At the DFT-PBEsol level, orthorhombic Ge1 O8 Ti3 (C222, No. 21) shows an average volume per atom of 11.2 Å³ per atom.